Al(C2H5)Br adsorbed on Al-terminated D023-ZrAl3(110); rev-vdW-DF2; length of the C–C bond in the adsorbed state 1.54 angstrom